First-principles data

Formula, Symmetry, Theory, Formation energy per atom [eV per atom]
BiCa5O2P, Cm, mBEEF, -1.9